First-principles data

compound	symmetry	method	volume [Å³/atom]
tetragonal BeCdS2	No. 122	HSE	19.0
triclinic Mo4O7	No. 2	r²SCAN	10.8
Ni2Pd5O12	P2/m	r2SCAN+U	11.8
tetragonal Ag2AlZr2	No. 127	r²SCAN	19.8
tetragonal Ge7Hf6Se7	No. 129	r2SCAN+rVV10	19.0
monoclinic HfMgRb2S4	No. 13	r2SCAN+rVV10	23.8
hexagonal C6GeNd	No. 191	r2SCAN+D4	12.0
orthorhombic BOsRe2Si2Zr3	No. 38	r²SCAN	15.1
tetragonal AgLuOTe	No. 129	r²SCAN	19.8
monoclinic B6BrCsK2O10	No. 8	PBE0	13.7
Ba3Ru2O9	Cmcm	r²SCAN	15.1
monoclinic NiP2S6Zn	No. 4	r2SCAN+rVV10	19.1
orthorhombic Ru2Si2Sm	No. 62	r²SCAN	16.7
orthorhombic CoLuSi	No. 62	r²SCAN	15.7
Na2YIO6	P21/c	r²SCAN	12.5
trigonal Bi6CsHf15N12	No. 162	GGA-PBEsol	17.5